First-principles data

According to GGA-PBEsol, Ni3AuIn2 (P6/mmm, No. 191) has an electronic DOS in a window of about ±0.2 eV centered on the Fermi energy of 0.805 states/eV per atom, a modulus of rigidity (Hill average) of 46.69 GPa, an E_Hill of 125.0 GPa, a C11 of 207.3 GPa, a C12 of 125.8 GPa and a C13 of 68.90 GPa.

At the GGA-PBEsol level, WP (P6_3/mmc, No. 194) shows an electronic DOS in a window of about ±0.2 eV centered on the Fermi energy of 0.936 states/eV per atom, a mean magnitude of the group velocity on the Fermi surface of 4.164 10⁵ m/s and a relative total energy (Pnma phase taken as zero) of 734.1 meV/atom.

At the r²SCAN-L level, Ba2Zn7Cd (P-4m2, No. 115) shows an electronic DOS in a window of about ±0.2 eV centered on the Fermi energy of 0.708 states/eV per atom.

At the LDA level, Sc4RhAu2Ga (R-3m, No. 166) (at 6 GPa) shows an electronic DOS in a window of about ±0.2 eV centered on the Fermi energy of 0.655 states/eV per atom.